Computed values

WTaS3Te, bismuth substitutional on tellurium in a sheet, 1 in 6 by r2SCAN+D3(BJ) (remark: doubtful) -> work function Φ 5.77 eV
(100) orthorhombic Pd5V surface (space group Cmmm, #65), 7.7 Å film by HSE -> work function Φ 4.76 eV
(0001) trigonal Ga2Pt2Rh surface (space group P-3m1, #164), 10.4 Å film by r2SCAN+SOC -> work function Φ 4.90 eV
YNiGa (space group Pnma), (010) surface, 8.5 Å film by optB86b-vdW -> work function Φ 3.88 eV
(100) tetragonal Pd4La2P3 surface (space group I-4m2, #119), 8.3 Å film by mBEEF -> work function Φ 3.98 eV
Fe4Pt4Ni (space group I4/mmm), (100) surface, 12.1 Å film by HISS -> work function Φ 4.49 eV
(010) orthorhombic WVTaSi6 surface (space group Fmm2, #42), 11.9 Å film by r²SCAN -> work function Φ 4.34 eV
(10-10) C14 Laves phase Re2Lu surface, 9.2 Å film by GGA-PBEsol -> work function Φ 3.47 eV
Ni2MgSi2, (100) surface slab, about 11 Å thick (on the ordered crystal's own axes), with Cd for the outermost Mg by r²SCAN -> work function Φ 4.84 eV
(010) monoclinic ordered Mg0.25Zn0.75O surface (space group P2_1/m, #11), 4.5 Å film by EV93 -> work function Φ 4.04 eV
(110) tetragonal AgY5 surface (space group P4/mmm, #123), 10.0 Å film by HSE -> work function Φ 2.78 eV
(001) orthorhombic Ni2PdP surface (space group Cmcm, #63), 13.0 Å film by r2SCAN+rVV10 -> work function Φ 4.18 eV